First-principles data

Task: estimate the HISS result for O vacancy with added S near the amorphous Al2O3/amorphous InGa3Zn2O8 interface (0.7 Å from interface 1 on the amorphous Al2O3 side) (remark: one site in one model; the glass itself may hold the carrier; includes a wider rearrangement of the stack; an unsure charge correction; its depth differs with its charge; the same calculation in HSE06 missed its lab check).
Answer: (+2/0) charge transition level above the VBM of amorphous InGa3Zn2O8 3.43 eV

Q: What does TASK give for near-interfacial V_O defect containing 2 added H atoms, a-HfO2 on a-InGa3Zn2O8 (5.8 Å from interface 1 on the amorphous HfO2 side) (remark: one site in one model; the passivant doesn't stay bonded at the defect; the same calculation in HSE06 missed its lab check)?
A: The (+4/+2) charge transition level above the VBM of amorphous InGa3Zn2O8 is 2.37 eV.